Simulation summary

Crystal	Symmetry	Case	Method	Remark	Result
Cu2O3Sr	Cmmm	copper-site nickel, substitution level 1/12	r²SCAN	-	unit cell dimension a 3.912 angstrom; b-axis lattice constant 11.49 angstrom; unit-cell edge length c 3.513 angstrom; doped-site bond distance d_avg, averaged over the 4 nearest neighbours 1.886 angstrom; relative change in volume per atom -0.215 %
BaO8Sr5Zr	Immm	-	HSE	-	energy relative to the composition-weighted average of Sr6ZrO8 and Ba6ZrO8 in their Fm-3m forms 13.05 meV atom⁻¹
As5BGa2In2	Cm	neutral interstitial indium, supercell of 50 atoms	optPBE-vdW	doubtful: the moment doesn't fit the electron count, so bands are partly filled on this k-mesh	net spin magnetisation per cell 0.825 Bohr magnetons; largest local spin magnetic moment μ_spin 0.097 Bohr magnetons
AuCZr2	P6_3/mmc	carbon-site silicon, substitution level 1/8	HISS	-	electronic DOS in a window of about ±0.4 eV centered on the Fermi energy 0.535 states/eV per atom
(010)-oriented Co2Cr surface	Cmcm	film thickness 12.8 Å	WC	doubtful	vacuum work function 4.8 eV
AgLa2Pd4Si3	P-4m2	silicon-site antimony (4-fold site), substitution level 1/12	r²SCAN	-	unit cell dimension a 4.348 angstrom; unit-cell edge length c 10.19 angstrom; doped-site bond distance d_avg, averaged over the 4 nearest neighbours 2.806 angstrom; relative change in volume per atom 1.218 %
(010)-oriented ordered InP0.5As0.5 surface	Cm	film thickness 8.5 Å	HSE	-	EA 3.8 eV
Fe2Pt9Zn	P4/mmm	neutral antisite platinum on the zinc sublattice, 48-atom cell, μi = μi(pure element)	SevenNet-0 (machine-learned potential)	-	formation energy 1.8 eV
CuHfRhZn	F-43m	-	MACE-MPA-0 (machine-learned potential)	-	E_form -0.4 eV per atom
Zn2SnPbAs2Sb2	C2	-	SevenNet-0 (machine-learned potential)	doubtful: it relaxed to a cell whose proportions differ from the given one's by over 8%	atomic volume 30 A^3/atom
ordered Hg0.625Zn0.375Te	P1	zinc-site aluminum (site 2 of 3), substitution level 1/6	TM	-	calculated HOMO-LUMO energy gap ΔEHL 0.000 eV
Mg2Ga	P63/mmc	(0001) surface, 14.4 Å film	r²SCAN	-	avg. NN distance rNN 2.916 angstrom; film thickness measured between the outermost atomic centers 11.77 angstrom; minimum interatomic distance 2.907 angstrom
(100)-oriented C4Ta2WZr surface	I-4m2	film thickness 6.7 Å	r²SCAN	-	vacuum work function 3.3 eV
V3Sn	P4/mmm	neutral Sn vacancy, 32-atom cell	HSE	-	electronic DOS in a window of about ±0.4 eV centered on the Fermi energy 0.647 states/eV per atom
Ag2F4Pd	-	(010) surface slab, ≈9-Å-thick layer with the outermost F substituted by H, indices in the ordered crystal's lattice basis	HSE	-	calculated bandgap energy 2.2 eV
Cu5NiPt2	Pbam	neutral nickel vacancy, 32-atom cell, μi = μi(pure element)	HSE	doubtful: it includes the strain energy of another functional's geometry	formation energy 0.8 eV
Hf5CoZn4	P4/mmm	-	HSE	doubtful: it includes the strain energy of another functional's geometry	E_form -0.1 eV per atom
(001)-oriented B4BaPt4 surface	I4/m	film thickness 7.0 Å	HISS	doubtful: it includes the strain energy of another functional's geometry	E_surf 1.4 J/m²
Hg3SeTe3Zn	R3m	tellurium-site bismuth (next to 4 Hg), substitution level 1/12	PBEsol+D3(BJ)	doubtful: the moment doesn't fit the electron count, so bands are partly filled on this k-mesh	net spin magnetisation per cell 0.630 Bohr magnetons; largest local spin magnetic moment μ_spin 0.199 Bohr magnetons
AuCaGa2Zn	Imm2	neutral antisite calcium on the gallium sublattice (4-fold site), 25-atom cell, μi = μi(pure element)	WC	doubtful: it includes the strain energy of another functional's geometry	formation energy 0.7 eV
S3Se5Sn2V2	-	neutral selenium vacancy (site 1 of 5) in a sheet, supercell of 36 atoms	GGA-PBEsol	doubtful: the moment doesn't fit the electron count, so bands are partly filled on this k-mesh	net spin magnetisation per cell 2.628 Bohr magnetons; largest local spin magnetic moment μ_spin 0.791 Bohr magnetons
Al2N3Ti5	R-3m	titanium-site zirconium (site 2 of 3), substitution level 1/20	r²SCAN	-	substitution energy 0.6 eV
HfTe	P-6m2	(11-20) surface, 7.4 Å film	HSEsol	-	valence band maximum below the vacuum level 3.7 eV
Ba2Al	P-62m	(10-10) surface, 15.2 Å film	HSE	-	electronic DOS in a window of about ±0.2 eV centered on the Fermi energy 0.972 states/eV per atom
SnTi2	P6_3/mmc	tin-site calcium, substitution level 1/12	r2SCAN+SOC	doubtful: it includes the strain energy of another functional's geometry	substitution energy 3.7 eV
As2GeNi5	-	(001) surface slab, ≈11-Å-thick layer with the outermost As substituted by P, indices in the ordered crystal's lattice basis	OFR2	-	vacuum work function 5.2 eV
ordered Sn0.125Ge0.3125Si0.5625	P1	-	HSE	-	calculated largest energy gap near the Fermi level 0.728 eV; calculated HOMO-LUMO energy gap ΔEHL 0.728 eV
(110)-oriented Cu2SSe2Sn surface	Cmc2_1	film thickness 11.8 Å	GGA-PBEsol	-	EA 4.8 eV
(100)-oriented LaNiRhSn2 surface	P4/nmm	film thickness 4.4 Å	r²SCAN	-	E_surf 1.1 J/m²
Ge4SSe3	P21/m	neutral Se vacancy (site 1 of 3), 32-atom cell	r2SCAN+rVV10	-	average outward breathing displacement of the defect's nearest neighbours -0.453 angstrom; maximum host-atom displacement 0.586 angstrom
(100)-oriented AuSb2Sn4 surface	C2/m	film thickness 17.8 Å	MACE-MPA-0 (machine-learned potential)	-	E_surf 0.3 J/m²
ordered In0.625Al0.375Sb	Amm2	antimony-site germanium (site 4 of 6), substitution level 1/16	MS0	-	substitution energy 0.8 eV